First-principles data

[SCAN] TiIr3O8 [Cmmm], +2% uniaxial strain along [001]: density of states within about 0.4 eV of the Fermi level = 0.399 states/eV per atom